| compound | space group | method | result |
|---|---|---|---|
| Ba2GaGeTe5 | Cmc21 | r²SCAN+rVV10 | density of states at the Fermi energy including spin-orbit interaction 0.38 per eV per atom |
| intermetallic Hf6CoPt2 | Amm2 | DFT-r2SCAN | density of states at the Fermi energy including spin-orbit interaction 0.83 per eV per atom; SOC-corrected cohesive energy 6.25 eV/atom |
| intermetallic LaMgAu4Zn2 | R-3m | DFT-r2SCAN | density of states at the Fermi energy including spin-orbit interaction 0.42 per eV per atom |
| Cr2TiTe4 | Cm | DFT-r2SCAN | density of states at the Fermi energy including spin-orbit interaction 0.36 per eV per atom |
| LaYScTe3 | P21/m | r²SCAN+rVV10 | density of states at the Fermi energy including spin-orbit interaction 0.42 per eV per atom |
| intermetallic Co2IrAl3 | P4/mmm | DFT-r2SCAN | density of states at the Fermi energy including spin-orbit interaction 0.21 per eV per atom; SOC-corrected cohesive energy 5.10 eV/atom |
| rubidium lithium americium oxide (RbLiAmO3) | Cmcm | DFT-r2SCAN | density of states at the Fermi energy including spin-orbit interaction 0.28 per eV per atom |
| Gd2Co7-type Th2Co7 | - | DFT-r2SCAN | density of states at the Fermi energy including spin-orbit interaction 1.03 per eV per atom |
| intermetallic SrSc2MgAu4 | R-3m | DFT-r2SCAN | density of states at the Fermi energy including spin-orbit interaction 0.67 per eV per atom |
| iridium telluride (Ir2Te3) | R-3c | DFT-r2SCAN | density of states at the Fermi energy including spin-orbit interaction 0.08 per eV per atom |
| TiAsTe4 | C2/m | r²SCAN+rVV10 | density of states at the Fermi energy including spin-orbit interaction 0.44 per eV per atom |
| intermetallic NaAuGa3 | I4mm | DFT-r2SCAN | density of states at the Fermi energy including spin-orbit interaction 0.37 per eV per atom |
| intermetallic Ca3GaSn3 | C2/m | DFT-r2SCAN | density of states at the Fermi energy including spin-orbit interaction 0.36 per eV per atom |
| intermetallic Sc5Ti5Sn6 | Amm2 | DFT-r2SCAN | density of states at the Fermi energy including spin-orbit interaction 0.50 per eV per atom |
| Ba2MgPd4Bi3 | P-4m2 | r²SCAN+rVV10 | density of states at the Fermi energy including spin-orbit interaction 0.49 per eV per atom |
| Hf2Ni | C2/m | DFT-r2SCAN | density of states at the Fermi energy including spin-orbit interaction 0.86 per eV per atom; SOC-corrected cohesive energy 5.85 eV/atom |
| Ag2Au9Sb | P4/mmm | DFT-r2SCAN | density of states at the Fermi energy including spin-orbit interaction 0.29 per eV per atom |
| Ca2Pd4Sn3Sb | P-4m2 | DFT-r2SCAN | density of states at the Fermi energy including spin-orbit interaction 0.42 per eV per atom |
| yttrium iridium germanide (Y4IrGe8) | Pmm2 | DFT-r2SCAN | density of states at the Fermi energy including spin-orbit interaction 0.35 per eV per atom |
| intermetallic Y2Pd3AuGa4 | P-4m2 | DFT-r2SCAN | density of states at the Fermi energy including spin-orbit interaction 0.55 per eV per atom |
| intermetallic PtZn2Al | Pmmn | DFT-r2SCAN | density of states at the Fermi energy including spin-orbit interaction 0.25 per eV per atom; SOC-corrected cohesive energy 3.42 eV/atom |
| gallium tin telluride (GaSn5Te6) | C2/m | r²SCAN+rVV10 | density of states at the Fermi energy including spin-orbit interaction 0.32 per eV per atom |
| intermetallic ZrVIr | Amm2 | DFT-r2SCAN | density of states at the Fermi energy including spin-orbit interaction 0.64 per eV per atom; SOC-corrected cohesive energy 6.21 eV/atom |
| intermetallic PdPt2Al2 | P4/mbm | DFT-r2SCAN | density of states at the Fermi energy including spin-orbit interaction 0.31 per eV per atom |
| intermetallic MnPd6Au12 | R-3 | DFT-r2SCAN | density of states at the Fermi energy including spin-orbit interaction 0.28 per eV per atom |
| IrPd8 | I4/mmm | DFT-r2SCAN | density of states at the Fermi energy including spin-orbit interaction 1.40 per eV per atom |
| TlMo3Se3 | P63/m | r²SCAN+rVV10 | density of states at the Fermi energy including spin-orbit interaction 0.015 per eV per atom |
| Ag2Au2Ga3 | C2/m | DFT-r2SCAN | density of states at the Fermi energy including spin-orbit interaction 0.25 per eV per atom |
| intermetallic MnRh2Ir | I4/mmm | DFT-r2SCAN | density of states at the Fermi energy including spin-orbit interaction 0.90 per eV per atom; SOC-corrected cohesive energy 5.28 eV/atom |
| Nb4SiTe4 | Pbam | r²SCAN+rVV10 | density of states at the Fermi energy including spin-orbit interaction 0.11 per eV per atom |
| Sc4PI5 | C2/m | r²SCAN+rVV10 | density of states at the Fermi energy including spin-orbit interaction 0.33 per eV per atom |
| intermetallic LaY2Pt2 | P4/mbm | DFT-r2SCAN | density of states at the Fermi energy including spin-orbit interaction 0.90 per eV per atom; SOC-corrected cohesive energy 5.47 eV/atom |